gaseous Htfac, name: trifluoroacetylacetone (enol) / G0W0@ωB97X-D3(BJ)//ωB97X-D3(BJ) (remark: not checked against measurements) / BE of occupied level 22 (levels counted from the highest, degeneracies grouped) 32.4 eV / BE of occupied level 23 (levels counted from the highest, degeneracies grouped) 33.8 eV / BE of occupied level 24 (levels counted from the highest, degeneracies grouped) 38.4 eV / BE of occupied level 25 (levels counted from the highest, degeneracies grouped) 41.1 eV